Calculated properties

[r2SCAN meta-GGA] PbSe2O5 in P21/c: Pb root mean square displacement (1D RMSD) at 0 K = 0.040 angstrom, Se root mean square displacement (1D RMSD) at 0 K = 0.043 angstrom, O root mean square displacement (1D RMSD) at 0 K = 0.070 angstrom
[r²SCAN+rVV10] BSeF in P3m1: B root mean square displacement (1D RMSD) at 0 K = 0.060 angstrom, Se root mean square displacement (1D RMSD) at 0 K = 0.042 angstrom, F root mean square displacement (1D RMSD) at 0 K = 0.072 angstrom
[r²SCAN+U] CaVF6 in P-1: Ca root mean square displacement (1D RMSD) at 0 K = 0.054 angstrom, V root mean square displacement (1D RMSD) at 0 K = 0.045 angstrom, F root mean square displacement (1D RMSD) at 0 K = 0.075 angstrom
[r2SCAN meta-GGA] C40 tantalum digermanide: Ta root mean square displacement (1D RMSD) at 0 K = 0.028 angstrom, Ge root mean square displacement (1D RMSD) at 0 K = 0.038 angstrom
[r²SCAN+U] InCrVF6 in P312: In root mean square displacement (1D RMSD) at 0 K = 0.055 angstrom, Cr root mean square displacement (1D RMSD) at 0 K = 0.045 angstrom, V root mean square displacement (1D RMSD) at 0 K = 0.047 angstrom, F root mean square displacement (1D RMSD) at 0 K = 0.068 angstrom
[r2SCAN meta-GGA] Cu2ZnGeTe2S2 in Fmm2: Cu root mean square displacement (1D RMSD) at 0 K = 0.053 angstrom, Zn root mean square displacement (1D RMSD) at 0 K = 0.050 angstrom, Ge root mean square displacement (1D RMSD) at 0 K = 0.042 angstrom, Te root mean square displacement (1D RMSD) at 0 K = 0.038 angstrom, S root mean square displacement (1D RMSD) at 0 K = 0.051 angstrom
[r2SCAN meta-GGA] SrRuIrO6 in P312: Sr root mean square displacement (1D RMSD) at 0 K = 0.043 angstrom, Ru root mean square displacement (1D RMSD) at 0 K = 0.032 angstrom, Ir root mean square displacement (1D RMSD) at 0 K = 0.028 angstrom, O root mean square displacement (1D RMSD) at 0 K = 0.057 angstrom
[r2SCAN meta-GGA] Cu3AsSe2S2 in Fmm2: Cu root mean square displacement (1D RMSD) at 0 K = 0.052 angstrom, As root mean square displacement (1D RMSD) at 0 K = 0.041 angstrom, Se root mean square displacement (1D RMSD) at 0 K = 0.043 angstrom, S root mean square displacement (1D RMSD) at 0 K = 0.052 angstrom
[r²SCAN+U] Sr2AlWO6 in I4/mmm: Sr root mean square displacement (1D RMSD) at 0 K = 0.040 angstrom, Al root mean square displacement (1D RMSD) at 0 K = 0.042 angstrom, W root mean square displacement (1D RMSD) at 0 K = 0.025 angstrom, O root mean square displacement (1D RMSD) at 0 K = 0.058 angstrom
[r2SCAN meta-GGA] Zn2P2S7 in C2: Zn root mean square displacement (1D RMSD) at 0 K = 0.050 angstrom, P root mean square displacement (1D RMSD) at 0 K = 0.047 angstrom, S root mean square displacement (1D RMSD) at 0 K = 0.055 angstrom
[r2SCAN meta-GGA] CdGa4As4S in R3m: Cd root mean square displacement (1D RMSD) at 0 K = 0.045 angstrom, Ga root mean square displacement (1D RMSD) at 0 K = 0.043 angstrom, As root mean square displacement (1D RMSD) at 0 K = 0.041 angstrom, S root mean square displacement (1D RMSD) at 0 K = 0.052 angstrom
[r2SCAN meta-GGA] zinc oxide in P3m1: Zn root mean square displacement (1D RMSD) at 0 K = 0.043 angstrom, O root mean square displacement (1D RMSD) at 0 K = 0.054 angstrom
[r²SCAN+U] iron fluorosulfate in C2/c: Fe root mean square displacement (1D RMSD) at 0 K = 0.041 angstrom, S root mean square displacement (1D RMSD) at 0 K = 0.040 angstrom, O root mean square displacement (1D RMSD) at 0 K = 0.062 angstrom, F root mean square displacement (1D RMSD) at 0 K = 0.063 angstrom
[r2SCAN meta-GGA] Co3Ir2 in C2/m: Co root mean square displacement (1D RMSD) at 0 K = 0.040 angstrom, Ir root mean square displacement (1D RMSD) at 0 K = 0.028 angstrom
[r2SCAN meta-GGA] CuMnGaSe3 in Cm: Cu root mean square displacement (1D RMSD) at 0 K = 0.055 angstrom, Mn root mean square displacement (1D RMSD) at 0 K = 0.052 angstrom, Ga root mean square displacement (1D RMSD) at 0 K = 0.045 angstrom, Se root mean square displacement (1D RMSD) at 0 K = 0.044 angstrom
[r²SCAN+rVV10] ZrGeSeS3 in Cmc21: Zr root mean square displacement (1D RMSD) at 0 K = 0.037 angstrom, Ge root mean square displacement (1D RMSD) at 0 K = 0.042 angstrom, Se root mean square displacement (1D RMSD) at 0 K = 0.041 angstrom, S root mean square displacement (1D RMSD) at 0 K = 0.053 angstrom
[r2SCAN meta-GGA] ordered BeTe0.6Se0.4 in I-4m2: Be root mean square displacement (1D RMSD) at 0 K = 0.069 angstrom, Te root mean square displacement (1D RMSD) at 0 K = 0.036 angstrom, Se root mean square displacement (1D RMSD) at 0 K = 0.040 angstrom
[r2SCAN meta-GGA] Mn3TiS6 in R3: Mn root mean square displacement (1D RMSD) at 0 K = 0.047 angstrom, Ti root mean square displacement (1D RMSD) at 0 K = 0.049 angstrom, S root mean square displacement (1D RMSD) at 0 K = 0.053 angstrom